First-principles data

| crystal | space group | functional | remark | result |
|---|---|---|---|---|
| CaCdGe₂As₄ | #82 | r2SCAN+rVV10 | - | ΔE_f -0.3 eV atom⁻¹ |
| ZnGaAsS | R3m | HSE06 | with a line 94% as strong at 282 cm⁻¹ | position of the strongest Raman peak between 150 and 450 cm⁻¹ (HSE06) 202 cm⁻¹ |